* GaSb-I, +3% [001] uniaxial strain, lateral dimensions fixed: PBE energy relative to the unstrained cell 5.540 meV/atom, uniaxial stress, positive in tension 2.122 GPa
* AgTe₂Se (I4/mmm), -3% strain applied along the [001] axis: r²SCAN (remark: doubtful) energy relative to the unstrained cell 5.379 meV/atom
* ordered Hg₀.₅Zn₀.₅Se₀.₂₅S₀.₂₅Te₀.₅ (P3m1), +1.5% strain applied along the [0001] axis: CHGNet 0.3.0 (machine-learned potential) energy relative to the unstrained cell 0.610 meV/atom, uniaxial stress, positive in tension 0.497 GPa
* SnSb2Se2Te2 (R-3m), -1.6% biaxial strain in the (0001) plane: PET-OMat-S (machine-learned potential) energy relative to the unstrained cell 3.444 meV/atom, mean in-plane stress, positive in tension -1.154 GPa
* CuSnO2, sheet, +2% uniaxial strain along a shortest lattice vector: PET-MAD-S 1.6 (machine-learned potential) energy relative to the unstrained cell 2.684 meV/atom, uniaxial stress, positive in tension 1.166 N/m
* SnHfSiO₆ (P2), +1.5% strain applied along the [010] axis: LDA energy relative to the unstrained cell 0.497 meV/atom, uniaxial stress, positive in tension 0.579 GPa
* Ru2SnSeS2 (Pc), +2% biaxial strain in the (010) plane: SevenNet-0+D3(BJ) (machine-learned potential) energy relative to the unstrained cell 4.551 meV/atom, mean in-plane stress, positive in tension 2.082 GPa
* Bi₂Se (P-3m1), -2.4% biaxial strain parallel to (10-10): SevenNet-l3i5 (machine-learned potential) energy relative to the unstrained cell 5.645 meV/atom, mean in-plane stress, positive in tension -1.167 GPa
* ordered Sn₀.₅Si₀.₅O₂ (C2/m), -2% biaxial strain parallel to (100): MACE-MPA-0 (machine-learned potential) energy relative to the unstrained cell 3.050 meV/atom, mean in-plane stress, positive in tension -1.204 GPa
* KNaAl2Te4 (I422), +3% uniaxial strain along [001], other dimensions held: PBEsol energy relative to the unstrained cell 5.594 meV/atom, uniaxial stress, positive in tension 1.985 GPa
* Sn2GeSi (Pmm2), -2% biaxial strain in the (001) plane: PBE energy relative to the unstrained cell 6.665 meV/atom, mean in-plane stress, positive in tension -1.864 GPa
* ordered SnS₀.₂₅Se₀.₂₅Te₀.₅ (Pm), ε_biax = +1.6% in the (001) plane, all other strains zero: LDA energy relative to the unstrained cell 3.326 meV/atom, mean in-plane stress, positive in tension 1.319 GPa
* ordered HfS₀.₄Se₁.₆ (P-3m1), ε_biax = +3% in the (0001) plane, all other strains zero: PET-OMat-S+D3(BJ) (machine-learned potential) energy relative to the unstrained cell 19.18 meV/atom, mean in-plane stress, positive in tension 4.064 GPa
* orthorhombic tridymite (SiO₂) (C222₁), -2% biaxial strain parallel to (001): non-SCC DFTB (tight binding) energy relative to the unstrained cell 2.479 meV/atom, mean in-plane stress, positive in tension -1.438 GPa
* MgCd₂SSe₂ (Imm2), ε_biax = -3.6% in the (001) plane, all other strains zero: LDA energy relative to the unstrained cell 26.86 meV/atom, mean in-plane stress, positive in tension -5.016 GPa
* ordered SnW₀.₅Mo₀.₅S₄ (Pmm2), -3% biaxial strain parallel to (100): rev-vdW-DF2 (remark: doubtful: it includes the strain energy of another functional's geometry) energy relative to the unstrained cell 6.393 meV/atom
* rock-salt PbSe (Fm-3m), -1% biaxial strain in the (001) plane: PET-MAD-S 1.6 (machine-learned potential) energy relative to the unstrained cell 2.275 meV/atom, mean in-plane stress, positive in tension -1.290 GPa
* Hf₄CN₂ (Cmme), ε_biax = +1.6% in the (001) plane, all other strains zero: SevenNet-0 (machine-learned potential) energy relative to the unstrained cell 9.775 meV/atom, mean in-plane stress, positive in tension 6.824 GPa
* K3As (Fm-3m), -1% biaxial strain in the (110) plane: LDA energy relative to the unstrained cell 0.903 meV/atom, mean in-plane stress, positive in tension -0.493 GPa
* Cr₂Te₃ (P-31c), +3% biaxial strain parallel to (0001): CHGNet 0.3.0 (machine-learned potential) energy relative to the unstrained cell 4.223 meV/atom, mean in-plane stress, positive in tension 0.928 GPa
* β-NaS (P6₃/mmc), ε_biax = +3% in the (0001) plane, all other strains zero: CHGNet 0.3.0 (machine-learned potential) energy relative to the unstrained cell 6.361 meV/atom, mean in-plane stress, positive in tension 1.369 GPa
* ordered Si₀.₅Ge₀.₅ (R3m), -3% biaxial strain parallel to (11-20): Tersoff (force field) energy relative to the unstrained cell 23.89 meV/atom, mean in-plane stress, positive in tension -6.258 GPa
* HfNb2TiO8 (Cmm2), +3% uniaxial strain along [001], other dimensions held: MACE-MPA-0 (machine-learned potential) energy relative to the unstrained cell 9.800 meV/atom, uniaxial stress, positive in tension 8.367 GPa
* cubic spinel CdIn₂O₄, ε_biax = -3% in the (110) plane, all other strains zero: PBE energy relative to the unstrained cell 25.07 meV/atom, mean in-plane stress, positive in tension -9.771 GPa
* cubic SrTiO3 (Pm-3m), +0.75% biaxial strain in the (001) plane: rigid-ion Morse (force field) energy relative to the unstrained cell 1.061 meV/atom, mean in-plane stress, positive in tension 1.855 GPa
* delafossite ScCuO₂ (R-3m), -1.2% strain applied along the [0001] axis: PBE energy relative to the unstrained cell 1.831 meV/atom
* otavite (CdCO₃) (R-3c), -0.75% biaxial strain parallel to (10-10): PBE energy relative to the unstrained cell 0.650 meV/atom, mean in-plane stress, positive in tension -0.925 GPa
* RhHgPb₄ (I422), -0.75% strain applied along the [100] axis: PET-OMAD-S (machine-learned potential) energy relative to the unstrained cell 0.218 meV/atom, uniaxial stress, positive in tension -0.372 GPa
* WMoSe4 (P-3m1), +1% biaxial strain in the (0001) plane: GFN1-xTB (tight binding) energy relative to the unstrained cell 2.116 meV/atom, mean in-plane stress, positive in tension 1.726 GPa
* Hf2ZrTiO8 (P-42m), +2.4% biaxial strain in the (001) plane, other dimensions held: PW91 energy relative to the unstrained cell 19.11 meV/atom, mean in-plane stress, positive in tension 10.95 GPa
* Li₄NbO₄ (I4/m), -3% strain applied along the [100] axis: PET-MAD-S 1.6 (machine-learned potential) energy relative to the unstrained cell 2.064 meV/atom, uniaxial stress, positive in tension -1.982 GPa
* TaW3 (Ama2), +1.5% uniaxial strain along [001]: PET-OMat-S (machine-learned potential) energy relative to the unstrained cell 2.807 meV/atom, uniaxial stress, positive in tension 3.562 GPa